Simulation summary

compound & space group & system & method & average DOS within approximately ±0.2 eV of the Fermi level [states/eV per atom] & elastic strain energy [meV atom⁻¹] \\
\hline
nickel disilicide (NiSi2) & I4/mcm, No. 140 & +2.4% biaxial strain in the (001) plane & rVV10 & 0.386 & 13.94 \\